Calculated properties

hybrid DFT (HSE06) run on ordered W₀.₅Mo₀.₅ (P2₁/m) (remark: doubtful: it includes the strain energy of another functional's geometry) finished: relative total energy (Cmmm phase taken as zero) = 9.70 meV/atom
PET-OMat-S (machine-learned potential) run on NbW (Cmme) finished: relative total energy (Cmmm phase taken as zero) = -0.10 meV/atom
DFT-PBEsol run on Ta₂O₅ (Pbam) finished: relative total energy (Cmmm phase taken as zero) = 89.37 meV/atom
MS-B86bl run on B2 TiIr (remark: doubtful: it includes the strain energy of another functional's geometry) finished: relative total energy (Cmmm phase taken as zero) = 117.3 meV/atom